First-principles data

BiAs2PS6 in Pm / PET-MAD-S 1.6+D3(BJ) (machine-learned potential) (remark: doubtful: the cell and its end members may not have kept one structure) / ΔH_mix relative to BiAs3S6 (P21/m) and BiP3S6 (P21/m): 4.968 meV atom⁻¹